compound; space group; case; method; result
MnCo2B4 (manganese cobalt boride); Immm; spins up-down-up-down; DFT (PBEsol); "lattice constant a 2.901 Å; lattice constant b 2.949 Å; lattice constant c 12.21 Å; density 6.869 g/cm³; mean distance to the nearest neighbour 1.886 Å"
HfZr2PtAu2Al3; Amm2; -4.5% biaxial strain in the (001) plane; DFT (r2SCAN); "lattice constant a 3.916 Å; lattice constant b 11.14 Å; lattice constant c 7.122 Å; density 11.02 g/cm³; mean distance to the nearest neighbour 2.620 Å; shortest distance from Zr to its first shell of neighbours 2.760 Å"